Computed values

| crystal | symmetry | system | method | remark | result |
|---|---|---|---|---|---|
| UIr2Ge2 | #129 | - | DFT-LDA | not the ground state; doubtful | volume 16.9 Å3/atom |
| Hf4TiN5 | I4/m | (110) surface, 19.9 Å film | HSE06 hybrid DFT | doubtful: it includes the strain energy of another functional's geometry | surface energy per unit area 2.42 J m-2 |
| Ga4AlN3P2 | C2 | - | HISS | - | theoretical direct gap Eg,dir 3.018 eV; direction-averaged hole mass mh (harmonic mean) 0.489 m_0 |
| SrMg2Pt | Cmcm | (001) surface, 12.2 Å film | r2SCAN+SOC | doubtful: it includes the strain energy of another functional's geometry | surface energy per unit area 0.77 J m-2 |
| Sr2In2Bi2As | #12 | Pb(Bi) center, 1 in 8 | DFT (PBEsol) | - | DOS within ~0.4 eV of EF 0.344 states/eV per atom |
| (11-20) LuAgSn surface | #186 | 9.2 Å film | HSE06 hybrid DFT | doubtful: it includes the strain energy of another functional's geometry | surface energy per unit area 1.16 J m-2 |
| TeAsCl | P3m1 | - | LDA+SOC | doubtful: it includes the strain energy of another functional's geometry | formation energy -0.41 eV atom⁻¹ |
| Li5CuO4 | C2/m | (100) surface, 6.7 Å film | HSE06 hybrid DFT | - | theoretical direct gap Eg,dir 2.389 eV |